According to r2SCAN on r2SCAN+rVV10 geometries, an N atom (bonded to 2 C and Hf; N-C 1.44 to 1.46 Å, N-Hf 2.04 Å) of intact adsorbed Hf(NMe2)4 on HfO2(-111) (monoclinic, hydroxylated, 2.3 terminal OH + 2.3 bridging OH + 2.3 H2O per nm²) (at a coverage of 0.76/nm²) (remark: at best metastable, as a reacted form is lower; a bond of the surface opens) has a N Bader charge (ground state) of -1.30 e, a q_Bader(N) with the core hole (hole charge included) of -1.20 e and an extra electrons in the adsorbate's Bader volumes with the core hole relative to the ground state (overestimate of charge transfer) of 0.11.
According to r2SCAN on r2SCAN+rVV10 geometries, an N atom (bonded to 2 C and Si; one of 2 alike) of intact adsorbed SiH(NMe2)3 on bare GaAs(110) (coverage 0.74 per nm²) has a N Bader charge (ground state) of -1.59 e, a q_Bader(N) with the core hole (hole charge included) of -1.34 e and an extra electrons in the adsorbate's Bader volumes with the core hole relative to the ground state (overestimate of charge transfer) of 0.13.
At the DFT (r2SCAN) level, an N atom (bonded to 5 Ti at 2.06 to 2.10 Å; 2.2 Å from the defect's centre; 4.3 Å into the electrode from the electrode's outer plane) at a Ti vacancy (4.3 Å into the electrode from the electrode's outer plane) in a stack of metal-insulator-metal stack of monoclinic (010) ZrO2 with (001) TiN electrodes and an additional oxygen dose of 5.5 × 10¹⁴ atoms/cm² (remark: one small model of the interface) shows a N Bader charge (ground state) of -1.71 e.
At the r2SCAN on r2SCAN+rVV10 geometries level, an N atom (in C11H24N3Zr; bonded to 2 C and Zr; N-C 1.45 Å, N-Zr 2.11 Å) of reacted ZrCp(NMe2)3 (turned into C11H24N3Zr (with H from the slab, on O)) on OH/NH-terminated β-Si3N4(0001) with 6.0 OH nm⁻² and 6.0 NH nm⁻² (at a coverage of 0.67/nm²) (remark: the surface is metastable, as it has a lower form; other products may be lower) shows a N Bader charge (ground state) of -1.27 e, a q_Bader(N) with the core hole (hole charge included) of -1.20 e and an extra electrons in the adsorbate's Bader volumes with the core hole relative to the ground state (overestimate of charge transfer) of 0.09.
According to r2SCAN on r2SCAN+rVV10 geometries, an N atom (in C9H24N3Ti; bonded to 2 C and Ti; one of 2 alike) of reacted Ti(NEtMe)4 (split into C9H24N3Ti (on Si and Ti) and C3H8N (on Ti)) on pristine C54 TiSi2(001) (at a coverage of 0.64/nm²) (remark: the thin slab distorts; the surface is metastable, as it has a lower form; other products may be lower) has a N Bader charge (ground state) of -1.22 e, a q_Bader(N) with the core hole (hole charge included) of -1.17 e, an extra electrons in the adsorbate's Bader volumes with the core hole relative to the ground state (overestimate of charge transfer) of 0.68 and a highest minus lowest initial-state N 1s core-level shift (CLS) among like atoms of 0.12 eV.
At the DFT (r2SCAN) level, Cd on Ga's site next to S on N's site in wurtzite GaN in P63mc (charge 0) shows a N Bader charge (one atom, 2.6 Å from the defect center) of -1.58 e, a N Bader charge (mean of 2 atoms, 2.7 Å from defect centre) of -1.58 e, a Ga Bader charge (mean of 3 atoms, 2.8 Å from defect centre) of 1.55 e, a Ga Bader charge (one atom, 3.3 Å from the defect center) of 1.62 e, a Ga Bader charge (mean of 2 atoms, 3.8 Å from defect centre) of 1.62 e and a N Bader charge (one atom, 3.9 Å from the defect center) of -1.61 e.
At the DFT (r2SCAN) level, the complex formed by N substituting for O and a Si antisite on the Hf site in hafnon (hafnium silicate) (charge +3, atom: N with 2 O at 1.46 Å, 1 Si at 1.85 Å and 1 Hf at 2.91 Å, part of the defect) shows a net Bader charge on N in the ground state of -0.28 e.
According to r2SCAN on r2SCAN+rVV10 geometries, an N atom (in C12H30MoN4; bonded to C and Mo, and to W of the surface; one of 2 alike) of reacted Mo(NtBu)2(NMe2)2 (split into C10H24MoN3 (on W) and C2H6N (on W)) on bare W(110) (coverage 0.67 per nm²) (remark: other products may be lower) has a N Bader charge (ground state) of -1.21 e, a q_Bader(N) with the core hole (hole charge included) of -1.18 e and an extra electrons in the adsorbate's Bader volumes with the core hole relative to the ground state (overestimate of charge transfer) of 0.83.
According to r2SCAN (VASP), N solute atom at an As lattice site, coherent TB on (111), in cubic boron arsenide in #216 (rotational twin, charge state 0) has a net atomic charge of N from Bader analysis, site nearest the fault plane of -2.0 e, a d_min(N–B) at the site closest to the fault plane of 1.716 Å, a N off-site displacement (site nearest the fault plane) of 0.02 Å, a Q_Bader(N), far from the fault of -2.0 e, a d_min(N–B) far from the fault of 1.716 Å and an off-center displacement of N far from the fault of 0.00 Å.
At the r2SCAN on r2SCAN+rVV10 geometries level, a surface N atom (bonded to 3 Al, and to Hf of the adsorbate; 0.1 Å above the adsorbate-free surface's top heavy atom) beside intact adsorbed Hf(NEtMe)4 on bare (10-10) face of AlN (at a coverage of 0.59/nm²) (remark: partly dissociated, with a bond stretched by over 18%; at best metastable, as a reacted form is lower) shows a N Bader charge (ground state) of -2.25 e and a q_Bader(N) with the core hole (hole charge included) of -1.70 e.
According to r2SCAN on r2SCAN+rVV10 geometries, an N atom (bonded to O of the surface) of reacted NF3 (split into NO (with O from the slab, with no bond to the surface) and 3 × F (on Cu)) on bare (111) face of Cu2O (at a coverage of 0.81/nm²) (remark: another termination may be more stable; the surface is metastable, as it has a lower form; includes a rearrangement of the slab; other products may be lower; less sure, as electrons probably drifted into a level that the hole pulls down) has a q_Bader(N) with the core hole (hole charge included) of 0.17 e and an extra electrons in the adsorbate's Bader volumes with the core hole relative to the ground state (overestimate of charge transfer) of 1.84.
At the r2SCAN on r2SCAN+rVV10 geometries level, an N atom (in C16H41HfN4, which has no bond to the surface; bonded to H, 2 C and Hf) of reacted Hf(NEt2)4 (turned into C16H41HfN4 (with H from the slab, with no bond to the surface)) on Ru(0001) with one fcc-bound H atom per top-layer Ru atom (at a coverage of 0.63/nm²) (remark: other products may be lower) shows a N Bader charge (ground state) of -1.23 e.
At the DFT (r2SCAN) level, an added nitrogen atom in amorphous Ta50Si20N30 (in one cell, at the highest saddle of the easiest endless path, with nearby atoms Si 1.76, Ta 2.04, Ta 2.13 Å away) (remark: a learned potential made the glass) shows a Bader effective charge of N of -1.93 e, an approximate partial volume of N of 4.7 Å3 and a largest single-atom displacement in the host matrix (species: Si) of 0.75 Å.
According to DFT (r2SCAN), the complex formed by Mg substituting for B and a H interstitial defect in h-boron nitride (at the measured lattice, charge 0, atom: N with 1 H at 1.02 Å, 2 B at 1.45 Å and 1 Mg at 2.10 Å, 1.0 Å from the defect) has a net Bader charge on N in the ground state of -2.02 e and a Δq_Bader(N) relative to the pristine bulk of 0.20 e.
According to r2SCAN on r2SCAN+rVV10 geometries, an N atom (in C2H8NOSn; bonded to H, 2 C and Sn; donating an H bond to O) of the adsorbed product of the step (O)2Sn(NMe2)2* + H2O → (O)2Sn(NMe2)(OH)* + HNMe2 (earlier: Sn(NMe2)4 binds at O-H and loses NMe2 as HNMe2, then the grafted group loses NMe2 as HNMe2 to another O-H) on hydroxylated rutile SnO2(110), 4.7 OH_t and 4.7 OH_b per nm² (at a coverage of 0.78/nm²) (remark: one NMe2 had taken a further hydrogen beforehand, which the equation doesn't show; the product may have lower forms) has a N Bader charge (ground state) of -1.21 e, a q_Bader(N) with the core hole (hole charge included) of -1.22 e and an extra electrons in the adsorbate's Bader volumes with the core hole relative to the ground state (overestimate of charge transfer) of 0.24.
According to DFT (r2SCAN), an extra N atom in amorphous Mo2C (in one cell, at the highest saddle of the easiest endless path, with nearby atoms Mo 1.92, Mo 1.99, Mo 2.08, Mo 2.15 Å away) (remark: a learned potential made the glass) has a Bader effective charge of N of -1.32 e, an approximate partial volume of N of 8.3 Å3 and a largest single-atom displacement in the host matrix (species: C) of 1.34 Å.
According to r2SCAN on r2SCAN+rVV10 geometries, an N atom (in C2H6NZr; bonded to 2 C and Zr) of the adsorbed product of the step O-H* + (O)2Zr(NMe2)2* → (O)3Zr(NMe2)* + HNMe2 (earlier: Zr(NMe2)4 binds at O-H and loses NMe2 as HNMe2, then the grafted group loses NMe2 as HNMe2 to another O-H) on a-SiO2 (4.1 OH/nm²) (at a coverage of 0.69/nm²) (remark: one small patch, and a learned potential made the glass; the surface is metastable, as it has a lower form; the product may have lower forms) has a N Bader charge (ground state) of -1.28 e, a q_Bader(N) with the core hole (hole charge included) of -1.20 e and an extra electrons in the adsorbate's Bader volumes with the core hole relative to the ground state (overestimate of charge transfer) of 0.25.
At the r2SCAN on r2SCAN+rVV10 geometries level, an N atom (bonded to 2 C and Hf, and to Pt of the surface; one of 2 alike) of intact adsorbed Hf(NMe2)4 on clean Pt(111) (at a coverage of 0.94/nm²) shows a N Bader charge (ground state) of -1.09 e, a q_Bader(N) with the core hole (hole charge included) of -1.14 e and an extra electrons in the adsorbate's Bader volumes with the core hole relative to the ground state (overestimate of charge transfer) of 0.71.
At the r2SCAN on r2SCAN+rVV10 geometries level, an N atom (bonded to 2 C and Si, and to Zn of the surface) of intact adsorbed SiMe3(NMe2) on hydroxylated wurtzite ZnO(0001) (5.6 bridging OH/nm²) (at a coverage of 0.92/nm²) (remark: the slab has an unscreened polarization field; a bond of the surface opens) shows a N Bader charge (ground state) of -1.46 e, a q_Bader(N) with the core hole (hole charge included) of -1.31 e and an extra electrons in the adsorbate's Bader volumes with the core hole relative to the ground state (overestimate of charge transfer) of 0.18.
According to r2SCAN on r2SCAN+rVV10 geometries, a surface N atom (bonded to 5 Ti, and to Si of the adsorbate; 0.2 Å above the adsorbate-free surface's top heavy atom) beside the adsorbed product of the step Si2H6 → SiH3* + SiH3* on bare (100) face of TiN (at a coverage of 0.86/nm²) (remark: the product may have lower forms) has a N Bader charge (ground state) of -2.11 e and a q_Bader(N) with the core hole (hole charge included) of -1.68 e.
According to r2SCAN on r2SCAN+rVV10 geometries, a surface N atom (bonded to 4 Ta, and to Hf of the adsorbate; 0.2 Å above the adsorbate-free surface's top heavy atom) beside intact adsorbed Hf(NEtMe)4 on uncovered, distorted (100) face of TaN in its cubic phase (at a coverage of 0.65/nm²) (remark: the thin slab distorts; the surface is metastable, as it has a lower form) has a N Bader charge (ground state) of -1.67 e and a q_Bader(N) with the core hole (hole charge included) of -1.41 e.
According to r2SCAN on r2SCAN+rVV10 geometries, an N atom (bonded to 2 C and Ta, and to Al of the surface; N-C 1.48 to 1.49 Å, N-Ta 2.44 Å, N-surface Al 1.94 Å) of intact adsorbed Ta(NMe2)5 on clean α-Al2O3(0001) (at a coverage of 0.73/nm²) (remark: partly dissociated, with a bond stretched by over 18%; at best metastable, as a reacted form is lower) has a N Bader charge (ground state) of -1.38 e, a q_Bader(N) with the core hole (hole charge included) of -1.26 e and an extra electrons in the adsorbate's Bader volumes with the core hole relative to the ground state (overestimate of charge transfer) of 0.13.
At the r2SCAN on r2SCAN+rVV10 geometries level, an N atom (in C12H29N3Ta; bonded to 2 C and Ta; one of 2 alike) of reacted Ta(NtBu)(NEt2)3 (split into C12H29N3Ta (on Si) and C4H10N (on Si)) on bare Si(100), with buckled dimers (p(2×2)) (coverage 0.42 per nm²) (remark: other products may be lower) shows a N Bader charge (ground state) of -1.27 e, a q_Bader(N) with the core hole (hole charge included) of -1.19 e, an extra electrons in the adsorbate's Bader volumes with the core hole relative to the ground state (overestimate of charge transfer) of 0.39 and a highest minus lowest initial-state N 1s core-level shift (CLS) among like atoms of 0.14 eV.
At the r2SCAN on r2SCAN+rVV10 geometries level, an N atom (in C6H17N2OZr; bonded to 2 C and Zr; one of 2 alike) of the adsorbed product of the step O-Zr(NEtMe)3* + H2O → O-Zr(NEtMe)2(OH)* + HNEtMe (earlier: Zr(NEtMe)4 binds at O-H and loses NEtMe as HNEtMe) on hydroxylated hexagonal La2O3(0001), with 10.0 OH per nm² (coverage 0.83 per nm²) (remark: one of several forms of this termination; the surface is metastable, as it has a lower form; the product may have lower forms) shows a N Bader charge (ground state) of -1.31 e and a highest minus lowest initial-state N 1s core-level shift (CLS) among like atoms of 0.08 eV.